Simulation summary

1. TaWB3 (tantalum tungsten boride) in Cmcm: DFT (r2SCAN) resistivity times mean free path along worst axis 20.3 ×10⁻¹⁶ Ω m²
2. BiO2 (bismuth tetroxide) in R3m: DFT (r2SCAN) resistivity times mean free path along worst axis 84.4 ×10⁻¹⁶ Ω m², spin polarisation of current -100 %
3. La6NiGe2 (lanthanum nickel germanide) in P-62m: DFT (r2SCAN) resistivity times mean free path along worst axis 24.7 ×10⁻¹⁶ Ω m²
4. intermetallic YCu4Al8 in I4/mmm: DFT (r2SCAN) resistivity times mean free path along worst axis 18.1 ×10⁻¹⁶ Ω m²
5. YPt8P2 (yttrium platinum phosphide) in C2/m: DFT (r2SCAN) resistivity times mean free path along worst axis 23.0 ×10⁻¹⁶ Ω m²
6. intermetallic Sc2Zr3Rh2 in C2/m: DFT (r2SCAN) resistivity times mean free path along worst axis 23.7 ×10⁻¹⁶ Ω m²
7. intermetallic YFe2Co2 in I4/mmm: DFT (r2SCAN) resistivity times mean free path along worst axis 14.3 ×10⁻¹⁶ Ω m², spin polarisation of current 42 %
8. La4Sn2Sb (lanthanum tin antimonide) in I-42d: DFT (r2SCAN) resistivity times mean free path along worst axis 47.0 ×10⁻¹⁶ Ω m², spin polarisation of current 58 %